Computed values

non-crystalline InGaZnO4, O atom (bonded to 1 In and 2 Ga; 2.43 Å from the defect) at an O vacancy (charge +2; the missing O was bonded to 3 In and 1 Ga; nearest metals Ga at 2.1 Å, In at 2.3 Å, In at 2.4 Å, In at 2.5 Å and Zn at 3.1 Å) by HSE06 on r2SCAN geometries (remark: such values missed their lab check; a learned potential made the glass; includes a lasting rearrangement of the glass) → quadrupole coupling C_Q of ¹⁷O 7.14 MHz